Calculated properties

Q: What does r2SCAN give for NbTa₃N₅ (space group Cm)?
A: The density of states N(E) averaged over approximately E_F ± 0.4 eV is 0.186 states/eV per atom and the enthalpy of mixing ΔH_mix from the I4/m end members Ta₄N₅ and Nb₄N₅ is -9.393 meV/atom.

Task: estimate the PBEsol result for Si replacing O in rutile vanadium(IV) oxide (6.25% Si substitution) (remark: doubtful: the cell's symmetry or starting geometry may have kept it from a lower structure).
Answer: density of states N(E) averaged over approximately E_F ± 0.4 eV 0.585 states/eV per atom, spin polarization near the Fermi level 20.76 %, cell spin magnetic moment 2.657 Bohr magnetons and largest local magnetic moment (spin contribution) 0.832 Bohr magnetons

Q: What does HSE06 give for the neutral In self-interstitial in diindium sulfide (space group R-3m) (24 atoms per supercell)?
A: The density of states N(E) averaged over approximately E_F ± 0.4 eV is 0.268 states/eV per atom.

Q: What does r2SCAN give for C replacing P (3-fold site) in Zn₂Cu₂Mg₃P₄ (space group P-3m1) (on 1 of 12 sublattice sites)?
A: The density of states N(E) averaged over approximately E_F ± 0.4 eV is 0.092 states/eV per atom.

Task: estimate the PBEsol result for Ge replacing Sb (6-fold site) in V₃CaSb₄ (space group Fmmm) (on 1 of 16 sublattice sites).
Answer: density of states N(E) averaged over approximately E_F ± 0.4 eV 0.710 states/eV per atom

Q: What does AM05 give for Zr replacing Al in CsCl-type ruthenium monoaluminide (on 1 of 16 sublattice sites)?
A: The density of states N(E) averaged over approximately E_F ± 0.4 eV is 0.761 states/eV per atom.

Task: estimate the optB88-vdW result for VNb₃Ta₄ (space group P4/mmm).
Answer: density of states N(E) averaged over approximately E_F ± 0.4 eV 1.444 states/eV per atom

Q: What does HSE06 give for Cl replacing S in ZnSc₄S₂ (space group P2₁/m) (on 1 of 8 sublattice sites)?
A: The density of states N(E) averaged over approximately E_F ± 0.4 eV is 0.500 states/eV per atom.

Task: estimate the PBEsol+SOC result for Ta replacing Pu in GaNiPu (space group P31m) (on 1 of 9 sublattice sites) (remark: not the ground state).
Answer: density of states N(E) averaged over approximately E_F ± 0.4 eV 1.704 states/eV per atom, cell spin magnetic moment 35.27 Bohr magnetons, largest local magnetic moment (spin contribution) 4.456 Bohr magnetons and maximum magnitude of the site-projected orbital moment 2.683 Bohr magnetons

Q: What does r²SCAN+rVV10 give for ScS (space group P63/mmc)?
A: The density of states N(E) averaged over approximately E_F ± 0.4 eV is 0.398 states/eV per atom.

Task: estimate the rVV10 result for NbZrHf₂S₈ (space group Pm).
Answer: density of states N(E) averaged over approximately E_F ± 0.4 eV 0.330 states/eV per atom, Hill shear modulus 26.73 GPa, E_Hill 65.99 GPa and VRH Poisson's ratio 0.234

Task: estimate the LDA result for As substituting for In in L12 Pt3In (space group Pm-3m) (25% As).
Answer: density of states N(E) averaged over approximately E_F ± 0.4 eV 0.548 states/eV per atom